With r²SCAN, we obtain for Ti<sub>2</sub>ScLi<sub>3</sub>Se<sub>6</sub> (space group C2/m) a density of electronic states at ε<sub>F</sub> of 0.089 per eV per atom.

Calculations on Sn<sub>7</sub>Ru<sub>2</sub>Y<sub>3</sub> (space group Cmmm) with r²SCAN yield a density of electronic states at ε<sub>F</sub> of 0.56 per eV per atom.